- BaH2I in Amm2: r2SCAN+rVV10 conduction-band effective mass 0.66 m₀